Simulation summary

Formula  Space group  Case  Theory  Result
2H-S2W  P63/mmc  two-dimensional crystal, 2 layers thick  rev-vdW-DF2  cleaving energy 0.38 J m⁻²
ordered Al0.75Ga0.25H3  R-3m  -  PBEsol  bulk modulus K 33 GPa
TaNb2C3  P2/m  neutral Ta vacancy, 24-atom cell  r2SCAN  average DOS within approximately ±0.4 eV of the Fermi level 0.299 states/eV per atom
rock-salt PbSe  Fm-3m  P substituting for Se, 1 in 16  PBEsol  cell length a 6.072 angstrom; mean dopant–neighbour distance over the 6 closest atoms 2.922 angstrom; ΔV/V (per-atom volumes) -1.285 %